Hf2FeTe (P63/mmc) by r²SCAN → density 10.76 g/cm³, cohesive energy 5.15 eV/atom, states at Fermi level 0.29 per eV per atom
Be<sub>5</sub>Hf (P6/mmm, no. 191) by r²SCAN → formation energy -0.25 eV per atom
TiAlRbO<sub>4</sub> (C2, no. 5) by r²SCAN → formation energy -3.05 eV per atom
BaPtSn (P-6m2) by r²SCAN → magnetic moment 0.00 μB per atom